Simulation summary

DFT-PBEsol gives IrYF6 [#148] (remark: without LO-TO splitting) a top zone-centre optical mode of 643 cm^-1. B3LYP gives TlVN2 [#227] (remark: without LO-TO splitting) a top zone-centre optical mode of 1081 cm^-1. DFT (LDA) predicts that IrSeF [#156] (remark: doubtful: it relaxed to a cell whose proportions differ from the given one's by over 8%; without LO-TO splitting) has a top zone-centre optical mode of 326 cm^-1. r2SCAN+D3(BJ) predicts that C6H4S4 [P-1] (at 1.5 GPa) (remark: without LO-TO splitting) has a top zone-centre optical mode of 3241 cm^-1. rev-vdW-DF2 gives Ti3S5Te [#157] (remark: without LO-TO splitting) a top zone-centre optical mode of 359 cm^-1. MACE-MPA-0 (machine-learned potential) gives BaZnS2O8 [#147] (remark: without LO-TO splitting) a top zone-centre optical mode of 1083 cm^-1. MACE-MPA-0 (machine-learned potential) predicts that Ba2Bi2O7 [#74] (remark: without LO-TO splitting) has a top zone-centre optical mode of 596 cm^-1. DFT-PBEsol gives Co3Pd4Ni [Pmm2] (remark: without LO-TO splitting) a top zone-centre optical mode of 253 cm^-1.